DFT results

[rev-vdW-DF2] reaction Ru(EtCp)(dmpd)* → Ru(EtCp)* + dmpd* on Ru(0001) precovered with 5.0 H per nm², 1.59 nm² cell, dmpd: 2,4-dimethylpentadienyl (remark: this method missed its lab check on clean surfaces' barriers; the search may have missed a lower arrangement of the layer; DFT didn't follow the whole path): activation energy (E_a) relative to the adsorbed reactant state = 0.70 eV
[rev-vdW-DF2] surface decomposition of CH3CH2CH2C* to CH3CH2CHC* + H* on the Si termination of CoSi2(111) (remark: this method missed its lab check): activation energy (E_a) relative to the adsorbed reactant state = 0.79 eV
[RPBE on rescaled rev-vdW-DF2 geometries] subsurface interstitial C under the Si-terminated tetragonal WSi2(112) surface, 1.2 C atoms/nm², most stable site up to 2.15 Å deep (remark: the same calculation in rev-vdW-DF2 missed its lab check on pure metals): absorption energy E_abs (C from gaseous CH4 minus 2 H2, negative values exothermic) = 3.32 eV, E_rel with respect to C_ads = 0.88 eV
[ωB97M-V/SMD//B3LYP-D4] second intermediate in the aqueous cleavage of the Ge-Si bond of Ge(SiH3)(OH)2-SiH3 (a cluster model of SiGe) by water (helped by ethylenediamine), 3 further explicit waters, etchant at 1 mol/L, associative path; at this point: with the bond broken and a new group on the center: charge of the central Ge in Knizia's intrinsic atomic orbital scheme = 1.30 e, charge of the departing Si atom in the intrinsic atomic orbital basis = -0.28 e
[one-shot HSE06 on r²SCAN+rVV10 orbitals and geometries] slab model of the tetragonal ZrO2 (001) surface (P42/nmc, free-standing, 4 cation layers), indexed on a 3.6 × 3.6 × 5.2 Å cell, with 2 × (O replaced by 2 F) on each face per 26 Å² cell (remark: not checked against measurements): energy of the parent bulk crystal relative to the bulk monoclinic (P21/c) phase = 96.6 meV per cation
[r2SCAN] O vacancy holding one H in amorphous Ga-Zn oxide (Ga:Zn = 2:1), charge -1, with H bonded to Ga at 1.63 Å, Zn at 1.75 Å, and 2.62 Å from the nearest O (remark: a learned potential made the glass; this method's wavenumbers just missed their lab check): highest harmonic wavenumber of H = 1699 cm^-1, Bader net charge on hydrogen = -0.42 e
[PBEsol] zinc-blende GaAs (F-43m), La migration by the interstitial mechanism, path: the lowest for long-range travel, charge +3 (remark: the same calculation in r2SCAN missed its lab check): ΔP_min, lowest principal value of the transition-state elastic dipole tensor less the orientational average of the ground-state one (P > 0 for expansion) = -4.0 eV, intermediate principal value of the saddle-point elastic dipole tensor relative to the orientation-averaged ground state (positive = expansive) = 4.5 eV, highest principal value of the activation elastic dipole tensor (saddle point minus orientation-averaged ground state, positive for expansion) = 4.8 eV
[B2GP-PLYP-D3(BJ)//ωB97X-D3(BJ)] electron-impact dissociative attachment of HCHO gas forming HCO and H⁻ (remark: not checked against measurements): thermodynamic threshold (T = 0 K) = 3.12 eV
[HSE06 ΔSCF on r²SCAN geometries] GaN (gallium nitride), B–N defect pair (B_Ga–N_i), charge -1, atom: Ga with 5 N at 1.99 to 2.20 Å, 2.0 Å from the defect (remark: such values missed their lab check, which had only other elements): Ga 2p BE shift vs. pristine crystal = -0.76 eV
[RPBE on rescaled r²SCAN geometries] Ir (iridium) (No. 225), freestanding [100]-oriented nanowire, 1.23 nm in diameter,, 32 atoms per repeat, 300 K, current along the wire (remark: not checked against measurements): ballistic conductance for a Fermi level shift of -0.2 eV = 19.4 G₀, ballistic conductance for a Fermi level shift of -0.1 eV = 17.4 G₀, ballistic conductance for a Fermi level shift of +0.1 eV = 16.8 G₀, ballistic conductance for a Fermi level shift of +0.2 eV = 16.7 G₀
[r²SCAN+rVV10] Hf0.5Zr0.5O2 in the tetragonal P42/nmc phase with 18.8% titanium substitution on the cation sublattice, stress-free, one quasi-random Hf13Zr13Ti6O64 cell (remark: not checked against measurements; the tetragonal cell is distorted, and is tetragonal only on average; the cell is held, and may deform if free): direction-averaged optical permittivity = 5.13
[one-shot HSE06 on r²SCAN+rVV10 orbitals and geometries] a free-standing (101) film of 6 cation layers cut from rutile (P42/mnm) TiO2, 2×1 cell, with 2 × (O replaced by 2 F) on each face per 50 Å² cell (remark: not checked against measurements; these methods wrongly put other TiO2 phases below rutile): energy relative to the bulk rutile (P42/mnm) phase and free HF and H2O at 0 K = -26.0 meV per cation